dielectric-dependent r²SCAN hybrid on r²SCAN geometries predicts that C interstitial at the Si-core 30° basal Shockley partial dislocation in silicon carbide in P6<sub>3</sub>mc, No. 186 (4H polytype, Burgers vector 1/3⟨1-100⟩, line along ⟨11-20⟩, glide plane (0001), core structure: glide set, with its core atoms paired along the line, one defect per 12.3 Å of line) (remark: the same calculation in r2SCAN missed its lab check in Si) has a binding energy to the dislocation (positive = attractive) for a mid-gap Fermi level, charge state +1 at the core and 0 in the bulk of 2.18 eV.

dielectric-dependent r²SCAN hybrid on r²SCAN geometries predicts that K on an interstitial site at the Shockley partial with a 30° angle between Burgers vector and dislocation line in silicon in Fd-3m, No. 227 (Burgers vector 1/6⟨112⟩, line along ⟨110⟩, glide plane (111), core structure: glide set, with its core atoms paired along the line, one defect per 15.4 Å of line) (remark: the same calculation in r2SCAN missed its lab check) has a segregation energy to the dislocation for charge state +1, sign chosen so that positive means attraction of 3.86 eV.

r2SCAN meta-GGA predicts that Ga-site Be at the 30° As-core Shockley partial in gallium arsenide in F-43m, No. 216 (Burgers vector 1/6⟨112⟩, line along ⟨110⟩, glide plane (111), core structure: glide set, with its core atoms paired along the line, one defect per 16.0 Å of line) (remark: this method missed its lab check in Si; includes the potential of a charged line, which depends on the cell) has a segregation energy to the dislocation for charge state -1, sign chosen so that positive means attraction of 0.24 eV.

r²SCAN on RPBE geometries gives Pd at an Co lattice site, (0001)⟨11-20⟩ edge dislocation, in cobalt in P6<sub>3</sub>/mmc, No. 194 (b = 1/3⟨11-20⟩, line direction ⟨1-100⟩, slip plane (0001), one defect per 8.7 Å of dislocation line) (remark: this method missed its lab check in other metals; this method wrongly puts fcc cobalt below hcp) a binding energy to the dislocation (positive = attractive) of 0.22 eV.

r2SCAN meta-GGA gives Ni substituting for Ga at an a-type threading edge dislocation (TED) in gallium nitride in P6<sub>3</sub>mc, No. 186 (Burgers vector 1/3⟨11-20⟩, line along [0001], glide plane (1-100), core structure: 5/7 ring, one defect per 10.4 Å of line) (remark: this method missed its lab check in Si) a binding energy to the dislocation (positive = attractive) at a Fermi level 1.14 eV above the VBM of 1.99 eV and a binding energy to the dislocation (positive = attractive) at a Fermi level 1.99 eV above the VBM of 1.40 eV.

r²SCAN on PBEsol geometries predicts that Ir on an interstitial site at the 90° (edge) 1/2⟨110⟩ dislocation in iridium in Fm-3m, No. 225 (slip vector 1/2⟨110⟩ on (111), line sense along ⟨112⟩, one defect per 9.4 Å of dislocation length) (remark: this method missed its lab check in other metals; may not be converged with the cell's size) has a binding energy to the dislocation (positive = attractive) of 8.53 eV.

r²SCAN on PBEsol geometries predicts that substitutional Ge on the Cu site at the 1/2⟨110⟩ 60° dislocation in copper in Fm-3m, No. 225 (slip vector 1/2⟨110⟩ on (111), line sense along ⟨110⟩, one defect per 7.6 Å of dislocation length) (remark: this method missed its lab check) has a binding energy to the dislocation (positive = attractive) of 0.15 eV.

dielectric-dependent r²SCAN hybrid on r²SCAN geometries predicts that H_i at the P-terminated core of the 90° Shockley partial in indium phosphide in F-43m, No. 216 (Burgers vector 1/6⟨112⟩, line along ⟨110⟩, glide plane (111), core structure: glide set, with the double-period reconstruction, one defect per 16.7 Å of line) (remark: the same calculation in r2SCAN missed its lab check in Si; includes the potential of a charged line, which depends on the cell) has a binding energy to the dislocation (positive = attractive) for a mid-gap Fermi level, charge state -1 at the core and +1 in the bulk of 0.72 eV.

HSE06 on r²SCAN geometries gives Cu interstitial at the perfect screw dislocation in germanium in Fd-3m, No. 227 (Burgers vector 1/2⟨110⟩, line along ⟨110⟩, core structure: glide set, reconstructed with a double period, one defect per 16.1 Å of line) (remark: the same calculation in r2SCAN missed its lab check in Si; the clean core has a lower form, which was corrected for; an electronic state is unsure) a binding energy to the dislocation (positive = attractive) at a Fermi level 0.17 eV above the VBM of 0.60 eV and a binding energy to the dislocation (positive = attractive) at a Fermi level 0.42 eV above the VBM of 0.67 eV.

RPBE on PBEsol geometries predicts that tin replacing molybdenum at the 71-degree mixed (1/2)⟨111⟩ dislocation in molybdenum in Im-3m, No. 229 (slip vector 1/2⟨111⟩ on (110), line sense along ⟨111⟩, one defect per 8.1 Å of dislocation length) (remark: the same calculation in r2SCAN missed its lab check in other metals) has a binding energy to the dislocation (positive = attractive) of 0.90 eV.

r²SCAN on PBEsol geometries gives Si on Ru's site at the basal ⟨a⟩ edge dislocation in Ru in P63/mmc (Burgers vector 1/3⟨11-20⟩, line along ⟨1-100⟩, glide plane (0001), one defect per 9.3 Å of line) (remark: this method missed its lab check in other metals) a binding energy to the dislocation (positive = attractive) of 1.30 eV.

RPBE on PBEsol geometries predicts that Ti on W's site at the 1/2⟨111⟩ 71° mixed dislocation in W in Im-3m (Burgers vector 1/2⟨111⟩, line along ⟨111⟩, glide plane (110), one defect per 8.2 Å of line) (remark: the same calculation in r2SCAN missed its lab check) has a binding energy to the dislocation (positive = attractive) of 0.16 eV.

r²SCAN on PBEsol geometries predicts that Mn_Nb at the 1/2⟨111⟩ screw dislocation in niobium in Im-3m, No. 229 (b = 1/2⟨111⟩, line direction ⟨111⟩, defect spacing of 8.5 Å along the line) (remark: this method missed its lab check in other metals; only the best place tried, as it's hardly bound or is repelled) has a binding energy to the dislocation (positive = attractive) of 0.00 eV.

GGA-PBEsol gives ruthenium replacing tantalum at the pure edge (1/2)⟨111⟩ dislocation in tantalum in Im-3m, No. 229 (slip vector 1/2⟨111⟩ on (110), line sense along ⟨112⟩, one defect per 8.0 Å of dislocation length) (remark: the same calculation in r2SCAN missed its lab check) a binding energy to the dislocation (positive = attractive) of 0.22 eV.

HSE06 on r²SCAN geometries predicts that the N vacancy at the threading edge (a-type) dislocation in AlN in P63mc (Burgers vector 1/3⟨11-20⟩, line along [0001], glide plane (1-100), core structure: 4 ring, one defect per 10.0 Å of line) (remark: the same calculation in r2SCAN missed its lab check in Si; may include the metastable core's own relaxation) has a binding energy to the dislocation (positive = attractive) at a Fermi level 0.5 eV above the VBM of 4.14 eV and a binding energy to the dislocation (positive = attractive) at a Fermi level 3.72 eV above the VBM of 3.30 eV.

RPBE on PBEsol geometries gives substitutional Ag on the Rh site at the 1/2⟨110⟩ 60° dislocation in rhodium in Fm-3m, No. 225 (slip vector 1/2⟨110⟩ on (111), line sense along ⟨110⟩, one defect per 8.0 Å of dislocation length) (remark: the same calculation in r2SCAN missed its lab check in other metals) a binding energy to the dislocation (positive = attractive) of 0.51 eV.